{"compound": "NbCoAl", "space_group": "Pnma", "system": "(001) surface, 10.9 Å film", "method": "DFT-PBEsol", "surface energy [J/m^2]": 2.36}
{"compound": "Ag5Pt3Ni", "space_group": "Imm2, #44", "method": "hybrid DFT (HSE06)", "density of states within about 0.4 eV of the Fermi energy [states/eV per atom]": 0.447}
{"compound": "Mo13V2", "space_group": "P-1, #2", "system": "(001)-oriented surface, 12.7 Å thin film", "method": "r²SCAN+SOC", "density of states within about 0.2 eV of the Fermi energy [states/eV per atom]": 0.720}
{"compound": "GeSb2Te4", "space_group": "R-3m, #166", "system": "neutral V_Sb, 28-atom supercell", "method": "DFT (r2SCAN)", "average outward breathing displacement of the defect's nearest neighbours [angstrom]": -0.152, "largest atomic shift in the host crystal [angstrom]": 0.273}
{"compound": "CrCoAs2", "space_group": "Pmn21, #31", "system": "(100)-oriented surface, 3.5 Å thin film", "method": "DFT (LDA)", "remark": "doubtful: it includes the strain energy of another functional's geometry", "surface energy [J/m^2]": 1.15}
{"compound": "Sb2Te3", "system": "S_Te (3-fold site) in a sheet, substituted fraction x = 1/36", "method": "HISS", "theoretical width of the largest electronic gap close to EF [eV]": 1.154, "theoretical energy separation between the highest filled and lowest empty states [eV]": 1.154}
{"compound": "SnSeTe", "space_group": "Pnma, #62", "system": "(010)-oriented surface, 8.0 Å thin film", "method": "hybrid DFT (HSE06)", "theoretical band-gap energy [eV]": 0.85}
{"compound": "Zr3PdPtNiAl3", "space_group": "P-6", "method": "DFT (LDA)", "density of states within about 0.4 eV of the Fermi energy [states/eV per atom]": 0.509}
{"compound": "WRh3", "space_group": "Pmmn", "system": "(001) surface, 4.7 Å film", "method": "HSEsol", "remark": "doubtful: it includes the strain energy of another functional's geometry", "surface energy [J/m^2]": 2.89}
{"compound": "AgTlS2", "space_group": "I-42d", "method": "BEEF-vdW", "single-crystal elastic constant C44 [GPa]": 17.50, "νH": 0.369, "polycrystalline longitudinal sound velocity [km/s]": 3.159, "vt (polycrystal) [km/s]": 1.438, "Debye temperature from elastic constants [K]": 160.2}
{"compound": "CdFrP", "space_group": "P4/nmm, #129", "system": "(100)-oriented surface, 11.2 Å thin film", "method": "HSEsol+SOC", "theoretical minimum direct band gap [eV]": 0.668}
{"compound": "CuZrHf4", "space_group": "P4/mmm, #123", "method": "TM", "remark": "doubtful: it includes the strain energy of another functional's geometry", "enthalpy of formation [eV per atom]": -0.03}
{"compound": "In3Pu", "space_group": "Pm-3m, #221", "method": "DFT (LDA)", "density of states within about 0.4 eV of the Fermi energy [states/eV per atom]": 1.604, "max. atomic spin moment ms [μ_B]": 5.162}
{"compound": "Ni3Co3W2", "space_group": "R32, #155", "system": "(10-10)-oriented surface, 7.7 Å thin film", "method": "WC", "remark": "doubtful: it includes the strain energy of another functional's geometry", "surface energy [J/m^2]": 3.30}
{"compound": "B1 ScSe", "system": "(110)-oriented surface, 15.3 Å thin film", "method": "DFT (LDA)", "remark": "doubtful: it includes the strain energy of another functional's geometry", "surface energy [J/m^2]": 1.05}
{"compound": "ScOI", "space_group": "C2/m, #12", "system": "nanosheet, 1L", "method": "r²SCAN+D3(BJ)", "hole effective mass (harmonic mean over directions) [m_0]": 0.479}
{"compound": "Ge4SSe3", "space_group": "Cmc21", "system": "sheet, 2 layers", "method": "r²SCAN+rVV10", "remark": "doubtful", "ionisation energy [eV]": 5.06}
{"compound": "AlCu2", "space_group": "P-3m1, #164", "system": "(10-10)-oriented surface, 10.7 Å thin film", "method": "HISS", "density of states within about 0.2 eV of the Fermi energy [states/eV per atom]": 0.260}
{"compound": "AuAl2", "system": "(311) film, about 13 Å thick", "method": "HISS+SOC", "work function Φ [eV]": 4.72}
{"compound": "AlLuB2O6", "space_group": "R-3, #148", "system": "Zn_Al, substituted fraction x = 1/4", "method": "DFT (r2SCAN)", "theoretical width of the largest electronic gap close to EF [eV]": 5.981, "theoretical energy separation between the highest filled and lowest empty states [eV]": 0.000}
{"compound": "Zr6RuS", "space_group": "P-1", "method": "r²SCAN+SOC", "density of states within about 0.4 eV of the Fermi energy [states/eV per atom]": 0.677}
{"compound": "FeCaC", "space_group": "P4/nmm, #129", "method": "MACE-MPA-0 (machine-learned potential)", "bulk elastic modulus [GPa]": 61}
{"compound": "CuAuK4AsP", "space_group": "Cm, #8", "method": "vdW-DF-C09", "effective mass of electrons [m_0]": 0.33}
{"compound": "AgPt5Ca6", "space_group": "Cmmm, #65", "method": "HISS", "theoretical band-gap energy [eV]": 0.00}
{"compound": "AuCo4Ru4", "space_group": "I4/mmm, #139", "method": "hybrid DFT (HSE06)", "enthalpy of formation [eV per atom]": 0.67}
{"compound": "Ca3Ni2Ga3", "space_group": "C2/m", "system": "(010) surface, 4.1 Å film", "method": "hybrid DFT (HSE06)", "work function Φ [eV]": 2.43}
{"compound": "Zn2KCsAs2", "space_group": "P-3m1, #164", "system": "(11-20)-oriented surface, 6.3 Å thin film", "method": "DFT-PBEsol", "ionisation energy [eV]": 3.72}
{"compound": "CaZnPb", "space_group": "P63mc", "system": "(11-20) surface, 11.8 Å film", "method": "r²SCAN+SOC", "surface energy [J/m^2]": 0.81}
{"compound": "In3Te2SeS", "space_group": "P-1, #2", "method": "PET-OMat-S (machine-learned potential)", "bulk elastic modulus [GPa]": 32}
{"compound": "Al2Pt2MgCa", "space_group": "P-3m1, #164", "system": "In_Al, substituted fraction x = 1/12", "method": "BEEF-vdW", "density of states within about 0.4 eV of the Fermi energy [states/eV per atom]": 0.378}
{"compound": "Al3Ga3In2Sb8", "space_group": "P1, #1", "system": "neutral O_i, 32-atom supercell, referenced to the pure elements", "method": "MACE-MPA-0 (machine-learned potential)", "ΔEf [eV]": -2.11}
{"compound": "SnRhY2", "space_group": "P21/m, #11", "system": "(010)-oriented surface, 7.7 Å thin film", "method": "hybrid DFT (HSE06)", "theoretical band-gap energy [eV]": 0.00}